Calculated properties

crystal & system & method & remark & quadrupole coupling C_Q of ¹⁷O [MHz] \\
\hline
reduced-density amorphous InGaZnO₄ (ρ = 5.53 g cm⁻³) & O atom (bonded to 2 In and 2 Ga; 3.97 Å from the defect) at interstitial H (charge +1; as a hydroxyl; nearest metals Ga at 2.3 Å, In at 2.8 Å, In at 2.9 Å, In at 3.2 Å and In at 3.3 Å) & HSE06 on r2SCAN geometries & such values missed their lab check; a learned potential made the glass & 3.99 \\